r2SCAN gives Hf10Ta2Be4HgSi8Te4 in No. 12 a shear modulus of 33 GPa and an E-modulus of 79 GPa.